Calculated properties

With PBEsol, we obtain for Os₂Si₃ in Pbcn ((001) plane strained biaxially by -1.5%) a longest distance from Os to its first shell of neighbours of 2.991 Å and a strain normal to the (001) plane of 1.189 %. With rVV10, we obtain for OsIrSe₄ in P2/m (at 3 GPa) a longest distance from Os to its first shell of neighbours of 2.526 Å and a change in volume of -4.337 %. Calculations on omeiite (OsAs2) in Pnnm (+1% biaxial strain in the (010) plane) with PBEsol yield a longest distance from Os to its first shell of neighbours of 2.496 Å and a strain normal to the (010) plane of -0.388 %. Calculations on marcasite-type OsP₂ (-2% strain applied along the [100] axis) with PBEsol yield a longest distance from Os to its first shell of neighbours of 2.365 Å and a mean transverse strain of 0.613 %. With PBEsol, we obtain for Tl₂OsCl₃Br₃ in Fmm2 a longest distance from Os to its first shell of neighbours of 2.465 Å.